DFT results

DFT (r2SCAN) gives cubic Pt9Rh3Er4 (Pm-3m, cubic) a B_0 of 190 GPa.
r²SCAN+rVV10 gives La5Cu3GaSi4BrF (R3m) a B_0 of 74 GPa.
DFT (r2SCAN) predicts that orthorhombic Mo2V3O12 (Pbcn, orthorhombic) has a B_0 of 82 GPa.
DFT (PBEsol) predicts that cubic Au3Lu3Sb4 (I-43d, cubic) has a B_0 of 93 GPa.
DFT (r2SCAN) predicts that Mg11Ga18S36 (P1) has a B_0 of 35 GPa.
DFT (r2SCAN) gives hexagonal CuNaSe (P63/mmc, hexagonal) a B_0 of 44 GPa.
DFT (r2SCAN) gives hexagonal HfTi2C2Bi (P63/mmc, hexagonal) a B_0 of 149 GPa.
DFT (r2SCAN) predicts that orthorhombic CoTh2Si3 (Fmmm, orthorhombic) has a B_0 of 130 GPa.
DFT (r2SCAN) predicts that Pd8CuAg5Hg2 (C2/m) has a B_0 of 141 GPa.
r²SCAN+rVV10 gives NiAuAl (P4/nmm) a B_0 of 168 GPa.
r²SCAN+rVV10 gives trigonal MgSi4C4O (P-3m1, trigonal) a B_0 of 207 GPa.
r²SCAN+rVV10 gives Ni2Pd4AgAu3 (C2/m) a B_0 of 170 GPa.
DFT (r2SCAN) gives tetragonal InZr8 (I4/mmm, tetragonal) a B_0 of 94 GPa.
r²SCAN+rVV10 gives rhombohedral BiY3O6 (R-3, rhombohedral) a B_0 of 144 GPa.
DFT (r2SCAN) predicts that trigonal TiHf2C3 (P-3m1, trigonal) has a B_0 of 247 GPa.
r²SCAN+rVV10 predicts that SrCuN (P4/mmm) has a B_0 of 89 GPa.
DFT (r2SCAN) gives monoclinic CuK4Cl5 (P21/m, monoclinic) a B_0 of 14 GPa.
DFT (PBEsol) gives monoclinic Hf4CuBi2S11Cl (P21/m, monoclinic) a B_0 of 24 GPa.
DFT (r2SCAN) predicts that triclinic Ir3RuCs2SiAs3 (P1, triclinic) has a B_0 of 54 GPa.
DFT (r2SCAN) predicts that monoclinic ReSrO4 (P21/c, monoclinic) has a B_0 of 58 GPa.
r²SCAN+U gives orthorhombic Ge7V3O20 (Cmmm, orthorhombic) a B_0 of 257 GPa.
DFT (r2SCAN) gives tetragonal TiAlN2 (P4/mmm, tetragonal) a B_0 of 279 GPa.
DFT (r2SCAN) gives tetragonal AlMgBa (P4/nmm, tetragonal) a B_0 of 26 GPa.
DFT (r2SCAN) gives monoclinic Zr3CsSe6 (Cm, monoclinic) a B_0 of 24 GPa.